PBE+D3(BJ) gives ZrSiS (space group P4/nmm) (remark: doubtful) an isotropic shear modulus μ (Hill approximation) of 97.98 GPa, a Hill-averaged Young's modulus of 238.2 GPa, an elastic constant C11 of 273.4 GPa, an elastic constant C12 of 82.02 GPa, an elastic constant C13 of 79.48 GPa and an elastic constant C33 of 231.2 GPa.

DFT-PBEsol gives MoW3O12 (space group Pmm2) (-3% [010] uniaxial strain) a lattice parameter a of 5.383 Å, a unit cell dimension b of 10.29 Å, a lattice parameter c of 3.984 Å, a ρ of 6.320 g/cm³, an average nearest-neighbor distance ⟨dNN⟩ of 1.811 Å and a shortest O–X distance (X in the first shell) of 1.711 Å.

MACE-MPA-0 (machine-learned potential) gives niobium phosphide (NbP) (space group P-6m2) a V/N of 15.5 A^3/atom.

DFT-PBE gives Cd2ZnS2Se (space group P3m1) (+2.4% uniaxial strain along [11-20]) an average transverse strain of -0.791 %.

DFT-r2SCAN gives GaAgPtZn (space group F-43m) a calculated VBM–CBM gap of 0.00 eV.

PET-OMAD-S (machine-learned potential) predicts that rock-salt AlP (space group Fm-3m) (remark: without LO-TO splitting) has a highest-frequency Γ mode without LO–TO splitting of 245 cm-1. In experiments on AlP (F-43m), the zone-centre TO phonon is 54.6 meV (300 K).

revTPSS gives AlGa2In3N6 (space group P3m1) (remark: doubtful: the gap is so narrow that the bands may be crossed or inverted) a calculated smallest direct gap of 0.081 eV.

SCAN gives SnNb2Sr3O9 (space group P4/mmm) a near-Fermi-level density of states (DOS, window half-width ≈ 0.4 eV) of 0.169 states/eV per atom.

DFT (LDA) gives lanthanum scandate (LaScO3) (space group P3m1) a directionally averaged hole effective mass (harmonic mean) of 2.101 mₑ.

DFT-HSE06 predicts that titanium disulfide (TiS2) (space group Pa-3) has a calculated VBM–CBM gap of 0.00 eV. Experiment gives TiS2 (C6, P-3m1) an optical gap of 0.7 eV (298 K, Ti1+xS2, x near 0).

DFT-PBE gives Co5Rh2Ru2Ta3 (space group Pmm2) a V/N of 13.3 A^3/atom.

DFT-PBEsol gives In4GaP3As2 (space group R3m) (+1.2% biaxial strain in the (0001) plane) a strain energy Es of 2.700 meV atom⁻¹ and a mean biaxial stress (tension positive) of 1.463 GPa.

DFT-PBE predicts that Al5PAs4 (space group R3m) (+1% biaxial strain parallel to (0001)) has a calculated smallest direct gap of 1.753 eV.

DFT-PBE gives TiCaO2Te (space group P4/mmm) (remark: doubtful) a directionally averaged hole effective mass (harmonic mean) of 1.646 mₑ.

DFT (LDA) gives anatase (titanium dioxide) (+2% [001] uniaxial strain) an average transverse strain of -0.575 %.

DFT-PBE gives hcp iron a near-Fermi-level density of states (DOS, window half-width ≈ 0.2 eV) of 1.271 states/eV per atom, an average electron speed at the Fermi level of 3.490 10⁵ m/s, an isotropic shear modulus μ (Hill approximation) of 182.4 GPa, a Hill-averaged Young's modulus of 452.3 GPa and an energy relative to bcc of 91.34 meV atom⁻¹. When Fe (Im-3m) is measured, the Young's modulus is 211 GPa (electrolytic iron). When Fe (α, Im-3m) is measured, the shear modulus is 80 GPa (298 K).